{"compound": "TbDyC4", "space_group": "C2/m", "system": "(10-1) surface", "method": "DFT-r2SCAN", "non-dissociative N₂ adsorption energy with the r2SCAN functional [eV]": -0.31}
{"compound": "rhombohedral Sb₂Se₃", "method": "r2SCAN+D4", "calculated band-gap energy [eV]": 0.23, "experimental value": "Sb2Se3 (orthorhombic, Pnma): band gap = 1.2 eV (0 K, approximate)"}
{"compound": "Ag₂ZnGeS₄", "space_group": "I4̄2m, No. 121", "method": "r2SCAN+rVV10", "bulk modulus K [GPa]": 70}
{"compound": "HfTi₄N₄", "space_group": "I4/m, No. 87", "system": "carbon in an interstitial position (Cᵢ)", "method": "DFT-r2SCAN", "binding energy for single-C insertion [eV]": 1.77, "relaxation volume of one C interstitial [Å³]": 2.0, "Δμ_tot of the cell upon incorporation of a single C atom [Bohr magnetons]": 0.00}
{"compound": "YCu₂Sb₂", "space_group": "Cmcm, No. 63", "system": "(010) facet", "method": "DFT-r2SCAN", "remark": "perhaps lowered by a distortion", "surface energy per unit area [J/m^2]": 0.82}
{"compound": "HfMnFe₄", "space_group": "F4̄3m, No. 216", "system": "(100) facet", "method": "DFT-r2SCAN", "electron work function [eV]": 4.18}
{"compound": "TbVO₄", "space_group": "I4₁/amd, No. 141", "system": "neutral vacancy on the terbium sublattice (v(Tb))", "method": "DFT-r2SCAN", "remark": "4f moments left out", "vacancy-induced change in total magnetic moment [Bohr magnetons]": 1}
{"compound": "BaLa17Sc6O36", "space_group": "P1", "method": "DFT-r2SCAN", "D_calc [g/cm^3]": 5.56, "energy above the convex hull of competing phases [meV/atom]": 70, "crystal binding energy relative to isolated atoms [eV per atom]": 6.89, "density of states at the Fermi level [per eV per atom]": 0.30}
{"compound": "La2Cu2Al", "space_group": "Immm", "method": "r2SCAN+rVV10", "cell volume per atom [Å3/atom]": 22.1}
{"compound": "Ni12Pt2Si7", "space_group": "P-6", "method": "DFT-r2SCAN", "modulus of elasticity in shear [GPa]": 66, "E [GPa]": 180}
{"compound": "CdIn₄As₄Se", "space_group": "R3m, No. 160", "method": "DFT-r2SCAN", "D_calc [g/cm^3]": 5.52, "energy above the convex hull of competing phases [meV/atom]": 9, "crystal binding energy relative to isolated atoms [eV per atom]": 2.92}
{"compound": "Sr3Pd3Sn", "space_group": "Cmcm", "method": "r2SCAN+rVV10", "particle elongation (Gibbs–Wulff construction)": 1.08, "flatness of the Wulff polyhedron": 1.067, "largest {hkl} Wulff area fraction [%]": 27, "area-weighted mean surface energy from the Wulff construction [J/m^2]": 0.85, "formation energy at a particle size of 5 nm [eV per atom]": -0.505, "Wulff shape sphericity Ψ": 0.95}
{"compound": "ordered In₀.₈₇₅Ga₀.₁₂₅As", "space_group": "P4̄m2, No. 115", "method": "HSE06+D3", "formation energy from the elements [eV per atom]": -0.30}
{"compound": "Sc₃₅InSb₁₈P₁₈", "space_group": "P3m1, No. 156", "method": "DFT-r2SCAN", "cell volume per atom [Å3/atom]": 22.1}
{"compound": "Mg₂AsN₃", "space_group": "Cmc2₁, No. 36", "system": "zinc in an interstitial position (Znᵢ)", "method": "r2SCAN, against HSE06's band edges", "depth of the donor charge transition level from the CBM [eV]": 1.09, "ionization energy of the deepest defect level, measured from the nearer band edge [eV]": 1.11}
{"compound": "La₁₇Sc₆MoO₃₆", "space_group": "P1, No. 1", "method": "DFT-HSE06", "remark": "the magnetic order is undecided", "maximum on-site magnetic moment [Bohr magnetons]": 1.79, "spontaneous magnetization [T]": 0.04}